Computed values

YSF (C2/m) by r2SCAN -> average Bader charge of Y 2.19 e, average Bader charge of S -1.35 e, average Bader charge of F -0.83 e
LaYCo (Cm) by r2SCAN -> C44 18.4 GPa, C55 20.5 GPa, C66 18.2 GPa, C15 -1.4 GPa, C25 0.3 GPa, C35 10.8 GPa
Rb2CuFeSe4 (Fddd) by r2SCAN+rVV10 -> electric field gradient V_zz at Rb 1.35 ×10²¹ V/m², quadrupole asymmetry parameter for rubidium 0.54, absolute value of the nuclear quadrupole coupling constant of rubidium 4.36 MHz, position of the highest-frequency peak in the rubidium NQR spectrum 2.28 MHz, electric field gradient V_zz at Cu 0.49 ×10²¹ V/m², quadrupole asymmetry parameter for copper 0.47
Li7IrO6 (R3) by r2SCAN -> theoretical energy band gap 0.35 eV
Na2MgSn2Se6 (C2/m) by r2SCAN+rVV10 -> mean Bader basin volume V_Bader of Na 9.7 Å³, mean Bader basin volume V_Bader of Mg 6.1 Å³, mean Bader basin volume V_Bader of Sn 16.4 Å³, mean Bader basin volume V_Bader of Se 35.9 Å³
C17H15BrO4 (P-1) by r2SCAN+rVV10 shifted to the HSE06 gap -> RI at 589 nm (vibration direction 15° from a) 1.65, principal refractive index at 589 nm (axis inclined 17° to c) 1.71, index of refraction at 589 nm for light polarized almost perpendicular to the ac-plane 1.95
TiPdZnIn (F-43m) by r2SCAN (remark: metallic, and in good metals electrons carry most of the heat) -> bulk/shear modulus ratio 5.11, v_l 4.43 km s⁻¹, shear sound velocity 1.75 km s⁻¹, Debye velocity 1.98 km s⁻¹, Debye temperature θ_D 232 K, minimum lattice thermal conductivity 0.68 W/m·K
VRhPd (Cmcm) by r2SCAN -> site-averaged V spin moment (incl. induced contributions) 0.74 μB